Simulation summary

Crystal	Symmetry	Case	Functional	Result
ordered Ga0.8Al0.2As0.4Sb0.6	Imm2	+2% biaxial strain in the (100) plane, other dimensions held	hybrid DFT (HSE06)	calculated minimum direct band gap 0.534 eV; strain energy per atom 9.165 meV atom⁻¹; average in-plane stress (tensile positive) 2.759 GPa
RbAu2PSe4	I222	+2.25% biaxial strain in the (001) plane	hybrid DFT (HSE06)	calculated minimum direct band gap 2.350 eV; harmonic average of the effective mass of holes over crystal directions 0.734 m_0; strain energy per atom 3.675 meV atom⁻¹; average in-plane stress (tensile positive) 0.840 GPa